At the RPBE//rev-vdW-DF2 level, the step in which adsorbed WCl$_{5}$ and adsorbed Zn react to give adsorbed WCl$_{4}$ and adsorbed ZnCl on W(110) (remark: only an estimate, as no saddle converged) shows an E$_{a}$ relative to separately adsorbed reactants of 0.06 eV. According to r2SCAN-D4//PBE0-D3(BJ), the gas-phase reaction SiH2Br2 → SiHBr + HBr has a ΔrH(298 K) of 284.7 kJ/mol. At the r2SCAN+rVV10 level, pseudomorphic V on Ni(111) (remark: this method missed its lab check on wetting; the program warned about an electronic state) shows a formation energy per atom of monolayer 2 relative to the unstrained bulk metal of 0.20 eV, a formation energy per atom of monolayer 3 relative to the unstrained bulk metal of 0.30 eV and a first-monolayer subsurface energy relative to the surface overlayer, per atom (negative if burial is favoured) of -0.51 eV. According to r2SCAN+rVV10, the etch step (*N)2(*NH)SiF + H2(g) → (*N)2SiHF···*NH2 (H2 adding across the Si-N back bond (to *NH)) on β-Si$_{3}$N$_{4}$(0001) terminated with 6.0 NH$_{2}$/nm² and 6.0 NH/nm² (1.50 nm² cell) has a zero-point energy correction to the activation barrier, relative to the adsorbed state of 0.04 eV, a ΔZPE‡ (separated reactants → TS) of 0.10 eV, a zero-point correction to the adsorption energy before reaction of 0.06 eV and a reaction ZPE change, ΔZPE_rxn (product minus separated reactants) of 0.27 eV. According to rev-vdW-DF2//r2SCAN+rVV10, the reaction [C4H11O3Si]* + Mo(CO)6 → [C4H11O3Si]Mo(CO)5* + CO at a full inhibitor layer of butyltrihydroxysilane (bound by Si(nBu)(OH)3 + OH* → SiC4H11O3* + H2O; 3.6 per nm²), less one molecule per cell, on amorphous Al$_{2}$O$_{3}$ film surface with an areal OH density of 7.2/nm² (1.11 nm² cell) (remark: not checked against measurements; one patch of a glass that a learned potential made; the reference layer relaxed to a lower form; the slab has a lower form) has a saddle-point energy relative to the isolated reactants of 0.86 eV, a transition-state energy relative to the adsorbed state of 1.44 eV, a ΔE$_{r}$ for forming the adsorbed products from the non-interacting reactants of 0.34 eV and an overall reaction energy, separated reactants to separated products of 0.51 eV. At the r2SCAN on r2SCAN+rVV10 geometries level, a surface Mo atom (bonded to 10 Mo, and to F of the adsorbate; level with the adsorbate-free surface's top heavy atom; one of 9 alike) beside reacted MoF6 (split into F4Mo (on Mo) and 2 × F (on Mo)) on bare Mo(110) (coverage 0.89 per nm²) (remark: other products may be lower) shows an atoms-in-molecules (AIM) charge on Mo in the ground state of 0.15 e, a Bader charge of Mo with the core hole (hole charge included) of -0.26 e and a range of initial-state Mo 3d5/2 core-level shifts among like atoms (max − min) of 0.31 eV. According to ωB97M-V/SMD//B3LYP-D4, water attack on a Si(OH)F$_{2}$-CH$_{2}$SiH$_{3}$ cluster representing SiC or SiCO with Si–C bond rupture in aqueous medium (3 further explicit waters, in pure water, associative path) (remark: this method missed its lab check) has an activation free energy at 25 °C (largest rise from the reactants or any earlier minimum) of 160.2 kJ/mol and a log₁₀(k$_{TST}$/s⁻¹) per bond (pure H₂O, 25 °C) of -15.3. At the rev-vdW-DF2 level, the reaction Ni(acac)* → Ni(CH3C(O)CHC(CH2)O)* + H* on Ni/Si-terminated NiSi(010) (axes b < a < c) (acac: acetylacetonate) (remark: this method puts whole depositions too far uphill) shows a reaction energy E$_{rxn}$, non-interacting separate adsorbates of -0.44 eV.